Computed values

* Cs1 I3 Ti1 (space group P6_3/mmc), ε_biax = +2% in the (10-10) plane: HSE largest spin moment on one atom 1.546 μB
* Au1 Bi4 Fe1 (space group P2/m): optB88-vdW net magnetic moment 0.25 μB per atom
* Co3 Cu1 Ni2 Ta2 (space group Cmmm): r²SCAN bulk modulus 245 GPa
* In3 Ni2 Zr1 (space group P6/mmm): SCAN density of states within about 0.2 eV of the Fermi level 0.491 states/eV per atom